Simulation summary

BiHfZr in Pnma, (100)-oriented surface, 11.2 Å slab by GGA-PBEsol -> DOS within ~0.2 eV of EF 0.901 states/eV per atom
Pt2RhTi3, (110)-oriented slab, ~8 Å thick ({110} of the parent tetragonal lattice), outermost Pt replaced by Au by HISS -> DOS within ~0.2 eV of EF 0.699 states/eV per atom
In3Mg2Pd2 in C2/m, (100)-oriented surface, 9.1 Å slab by r²SCAN -> DOS within ~0.2 eV of EF 0.366 states/eV per atom
Pd2In3 in P4/mbm by GGA-PBEsol -> DOS within ~0.2 eV of EF 0.379 states/eV per atom
In2Pd, (111)-oriented slab, about 7 Å thick, with zinc in place of the outermost indium by GGA-PBEsol (remark: doubtful) -> DOS within ~0.2 eV of EF 0.364 states/eV per atom
Cu3MgZn2, (10-10)-oriented slab, film thickness ~11 Å by r²SCAN -> DOS within ~0.2 eV of EF 0.346 states/eV per atom
P2RuSc6 in P-62m, (10-10)-oriented surface, 12.4 Å slab by r²SCAN -> DOS within ~0.2 eV of EF 0.966 states/eV per atom
Ti2Nb2CN3 in P4/mmm, (110) surface, 8.6 Å film by GGA-PBEsol -> DOS within ~0.2 eV of EF 0.465 states/eV per atom